{"compound": "tBuNH2 adsorbed on amorphous Al2O3 with 7.2 OH per nm²", "system": "coverage 0.90 per nm², intact", "method": "HSE06-D3//r2SCAN+rVV10", "remark": "not checked against measurements; one small patch, and a learned potential made the glass; the surface is metastable, as it has a lower form", "adsorption energy, negative when adsorption is favourable [eV]": -1.46}
{"compound": "SiMe3(NMe2) adsorbed on Si(100)-(2×1), with one OH and one H on each dimer, and every OH on the same side of the row", "system": "coverage 0.85 per nm², intact", "method": "HSE06-D3//r2SCAN+rVV10", "remark": "not checked against measurements", "adsorption energy, negative when adsorption is favourable [eV]": -0.85}
{"compound": "BuNH2 adsorbed on α-cristobalite SiO2(101) with 2.4 OSiMe3 and 2.4 OH per nm²", "system": "coverage 0.61 per nm², intact", "method": "HSE06-D3//r2SCAN+rVV10", "remark": "not checked against measurements; one of several forms of this termination", "adsorption energy, negative when adsorption is favourable [eV]": -0.93}
{"compound": "N2H4 on Br-precovered Mo(110) (5.3 Br/nm²)", "system": "1.12 nm² cell", "method": "RPBE//rev-vdW-DF2", "remark": "the same calculation in rev-vdW-DF2 missed its lab check on clean surfaces; the layer rearranges into a higher form than its reference, and a lower one may exist", "surface binding energy of the adsorbate, E_b (negative if bound) [eV]": -0.35, "shift in adsorption energy vs. the clean surface (positive if weaker) [eV]": 0.56}
{"compound": "BMe3 adsorbed on hydroxylated monoclinic ZrO2(-111), with 4.5 bridging OH per nm²", "system": "coverage 0.75 per nm², intact", "method": "r2SCAN+rVV10", "remark": "not checked against measurements; a bond of the surface opens", "adsorption energy, negative when adsorption is favourable [eV]": -1.07}
{"compound": "N2H4 adsorbed on β-Si3N4(0001) with 6.0 NH2 and 6.0 NH per nm²", "system": "coverage 0.67 per nm², intact", "method": "ωB97M-V//r2SCAN+rVV10", "remark": "not checked against measurements", "adsorption energy, negative when adsorption is favourable [eV]": -0.41}
{"compound": "AsH3 adsorbed on a bare Cu2O(111) slab", "system": "coverage 0.81 per nm², intact", "method": "HSE06-D3//r2SCAN+rVV10", "remark": "not checked against measurements; distant slab atoms move, so it may depend on the cell's size; the surface is metastable, as it has a lower form", "adsorption energy, negative when adsorption is favourable [eV]": -1.51}
{"compound": "Br2 on fluorinated monoclinic HfO2(-111) with 18.3 F/nm²", "system": "coverage 0.76 per nm², intact", "method": "HSE06-D3//r2SCAN+rVV10", "remark": "not checked against measurements; the surface is metastable, as it has a lower form", "adsorption energy, negative when adsorption is favourable [eV]": -0.49}
{"compound": "CO on the mixed aluminum/rhodium-terminated RhAl (110) surface", "method": "r2SCAN+rVV10//rev-vdW-DF2", "remark": "the same calculation in rev-vdW-DF2 missed its lab check", "surface binding energy of the adsorbate, E_b (negative if bound) [eV]": -2.06, "formation energy taking CH4(g), H2O(g) and H2(g) as reference states [eV]": 1.01}
{"compound": "Zr(NMe2)4 adsorbed on bare NiAl(110)", "system": "coverage 1.08 per nm², intact", "method": "r2SCAN+rVV10", "remark": "this method missed its lab check", "adsorption energy, negative when adsorption is favourable [eV]": -2.54}
{"compound": "trisilylamine adsorbed on hydroxylated wurtzite ZnO(10-10), with 3.0 terminal OH, 3.0 bridging OH and 3.0 H2O per nm²", "system": "coverage 0.75 per nm², intact", "method": "HSE06-D3//r2SCAN+rVV10", "remark": "not checked against measurements; at best metastable, as a reacted form is lower in r2SCAN+rVV10", "adsorption energy, negative when adsorption is favourable [eV]": -0.69}
{"compound": "RuCp2 adsorbed on Ru(0001) precovered with 1.3 (Cp) per nm²", "system": "1.59 nm² cell", "method": "r2SCAN+rVV10//rev-vdW-DF2", "remark": "the same calculation in rev-vdW-DF2 missed its lab check on clean surfaces", "surface binding energy of the adsorbate, E_b (negative if bound) [eV]": -0.88}